formula; symmetry; theory; ΔH_mix relative to Sn2SSe3 (Pmn21) and Ge2SSe3 (Pmn21) [meV/atom]
monoclinic ordered Sn0.5Ge0.5S0.5Se1.5; Pm; rVV10; 15.23
monoclinic ordered Sn0.75Ge0.25S0.5Se1.5; Pm; r2SCAN+D3(BJ); 11.48
monoclinic ordered Sn0.25Ge0.75S0.5Se1.5; Pm; r2SCAN+D3(BJ); 21.01